Calculated properties

crystal  space group  system  functional  result
Ga2Al3P5(100)  C2, No. 5  12.9 Å thick film  DFT (PBEsol)  ionization potential 5.13 eV
AgTlO2(11-20)  R-3m, No. 166  6.9 Å thick film  DFT (PBEsol)  electron affinity 5.26 eV
Hf5C4N  -  (100) film, about 11 Å thick ({310} on the underlying cubic axes), with B for the outermost C  DFT (PBEsol)  work function 4.06 eV
CaLa2Ni4Ga2  C2/m, No. 12  Ni-site Co (4-fold site), 1 out of 12  DFT (r2SCAN)  lattice constant a 10.26 Å; lattice constant b 4.151 Å; lattice constant c 8.240 Å; mean distance from the doped site to its 4 nearest neighbours 2.583 Å; change in volume per atom -0.167 %